Mo4InGeC2 [P-6m2, no. 187] by HSE06 -> electronic density of states near the Fermi level (within about 0.4 eV) 0.437 states/eV per atom
Mg-Cd-Sc-Ta compound MgCd2Sc3Ta3 [Fmm2, no. 42] by PET-OMat-S (machine-learned potential) -> bulk modulus 81 GPa
Pd-Ag-Sn compound PdAg4Sn [C2/m, no. 12] by r2SCAN -> lattice parameter along the a axis 9.292 Å, b 4.346 Å, lattice constant c 5.598 Å, density 10.28 g cm⁻³, average nearest-neighbor distance 2.770 Å, lattice parameter β (conventional cell) 110.2 deg
ordered In0.5Ga0.5Sb [P4/mmm, no. 123] by PBEsol -> volume per atom 25.5 Å^3/atom
Mg4CdZnS6 (magnesium cadmium zinc sulfide) [P2/m, no. 10], Ag substitutional on Cd (Ag_{Cd}), substitution level 1/4 by HISS -> calculated largest eigenvalue gap in the neighborhood of the Fermi level 1.580 eV, calculated energy gap between occupied and unoccupied states 0.928 eV, net μ_spin per cell 1 μB, largest local magnetic moment (spin contribution) 0.299 μB
Nb-Cr-Fe compound Nb5Cr4Fe [P4/mmm, no. 123], (101) surface plane, film 9.0 angstroms in thickness by r²SCAN+rVV10 -> E_vac − EF 3.97 eV
L12 Fe3Ge, Re substitutional on Fe (Re_{Fe}), 8.33% Re substitution by r2SCAN -> electronic density of states near the Fermi level (within about 0.4 eV) 0.431 states/eV per atom, spin polarization ratio near the Fermi energy -18.36 %, net μ_spin per cell 29.33 μB, largest local magnetic moment (spin contribution) 2.792 μB
Y2FeC2 [C2/m], (001) surface, 11.3 Å film by PBEsol -> total magnetic moment per atom 0.24 μ_B/atom
InSiTe3 [P-31m, no. 162], Sn substitutional on Si (Sn_{Si}), substitution level 1/6 by GW (G0W0@r²SCAN) -> calculated largest eigenvalue gap in the neighborhood of the Fermi level 0.919 eV, calculated energy gap between occupied and unoccupied states 0.919 eV
W-Ir-Co compound WIrCo2, thin film exposing the (010) face, ~9 Å slab cut parallel to {10-10} of the hexagonal parent structure, with Rh occupying the outermost Ir sites by r2SCAN -> electronic density of states near the Fermi level (within about 0.2 eV) 0.607 states/eV per atom, spin polarization ratio near the Fermi energy -2.03 %, largest local magnetic moment (spin contribution) 1.292 μB
AgZnGaTe3 (silver zinc gallium telluride) [Cm, no. 8], (010) surface plane, film 10.8 angstroms in thickness by SCAN (remark: doubtful: it includes the strain energy of another functional's geometry) -> specific surface energy 0.28 J m-2
La-Rh-Pd compound La6Rh4Pd [I-42m, no. 121] by r2SCAN -> lattice parameter along the a axis 5.808 Å, lattice constant c 16.70 Å
La2Pd3AuAs4 (lanthanum palladium gold arsenide) [C222, no. 21], Zr substitutional on La (Zr_{La}), substitution level 1/6 by HSE06 -> ΔE_sub 2.97 eV
AgBiW2O8 (silver bismuth tungsten oxide) [I-4, no. 82], neutral H interstitial (H_{i}), 24-atom host supercell by DD-RSH-CAM -> calculated energy gap between occupied and unoccupied states 2.559 eV, net μ_spin per cell 1 μB, largest local magnetic moment (spin contribution) 0.800 μB
α-TeO2 [P4_12_12, no. 92], vanadium substitutional on Te, substitution level 1/8 by PBEsol -> net μ_spin per cell 1 μB, largest local magnetic moment (spin contribution) 0.680 μB
In5Ga2As7 (indium gallium arsenide) [R3m, no. 160], neutral As vacancy (V_{As}) (site 3 of 7), 42-atom supercell, elemental reference states by TM (remark: doubtful: it includes the strain energy of another functional's geometry) -> defect formation enthalpy ΔHf 2.29 eV
Mg-Ni compound Mg5Ni [P4/mmm, no. 123] by LDA -> electronic density of states near the Fermi level (within about 0.2 eV) 0.443 states/eV per atom
MgZn6O7 (magnesium zinc oxide) [R3m, no. 160], neutral H interstitial (H_{i}), 42-atom supercell, elemental reference states by r²SCAN+D3(BJ) -> defect formation enthalpy ΔHf 1.67 eV
AuSb [Pnma], (001) surface, 11.2 Å film by HSE06 (remark: doubtful: it includes the strain energy of another functional's geometry) -> specific surface energy 0.31 J m-2
Rh-Zn compound Rh5Zn, thin film exposing the (101) face, parent-cubic {331} orientation, with a thickness of about 10 Å by HSE12s -> electronic density of states near the Fermi level (within about 0.2 eV) 0.770 states/eV per atom
PdNiZnIn [F-43m], (110) surface, 6.5 Å film by GAM -> specific surface energy 1.10 J m-2
Sc2TiB6 (scandium titanium boride) [P6/mmm, no. 191] by MACE-MPA-0 (machine-learned potential) -> ΔEf -0.92 eV atom⁻¹
Fe-Ga-Al compound FeGaAl [I4mm, no. 107], neutral Al-on-Fe antisite defect (Al_{Fe}), 27-atom supercell, elemental reference states by PBEsol (remark: doubtful) -> defect formation enthalpy ΔHf 1.71 eV
Nb-In compound Nb2In5 [P4/mbm, no. 127], (100) surface plane, film 10.0 angstroms in thickness by HSE12s+SOC -> calculated VBM–CBM gap 0.00 eV